compound, space group, system, functional, remark, result
Mg4I5Br3, -, "isolated sheet, biaxial strain ε∥ = +1.5%", PBEsol, -, "energy relative to the unstrained cell 2.384 meV/atom; mean in-plane stress, positive in tension 0.570 N/m"
Co2Pd2SiGe, P3m1, -1.5% uniaxial strain along [0001], PET-OMat-S (machine-learned potential), doubtful: it relaxed to a cell whose proportions differ from the given one's by over 8%, "energy relative to the unstrained cell 0.315 meV/atom; uniaxial stress, positive in tension -0.423 GPa"
Fe6Co, C2/m, -0.8% biaxial strain in the (001) plane, PET-OMat-S (machine-learned potential), -, "energy relative to the unstrained cell 1.435 meV/atom; mean in-plane stress, positive in tension -2.535 GPa"
demicheleite-(Br) (bismuth thiobromide), Pnma, uniaxial strain ε = +1.2% along [001], PET-OMAD-S+D3(BJ) (machine-learned potential), -, "energy relative to the unstrained cell 0.266 meV/atom; uniaxial stress, positive in tension 0.299 GPa"